| Formula | Space group | System | Theory | Remark | Result |
|---|---|---|---|---|---|
| orthorhombic Sr₂Co₂CuO₅ | Amm2, orthorhombic | - | optPBE-vdW | doubtful: it includes the strain energy of another functional's geometry | energy of formation -1.75 eV/atom |
| tetragonal Ag₂ZnSiTe₄ | I-42m, tetragonal | - | MACE-MPA-0 (machine-learned potential) | - | volume 31.1 Å³/atom |
| monoclinic HfTi₂PdNi₃P₄ | Pm, monoclinic | at 6 GPa | SCAN | - | density of states within about 0.4 eV of the Fermi level 0.322 states/eV per atom |
| tetragonal La₂MnCo₃P₄ | P-4m2, tetragonal | - | r2SCAN+SOC | - | density of states within about 0.2 eV of the Fermi level 0.490 states/eV per atom |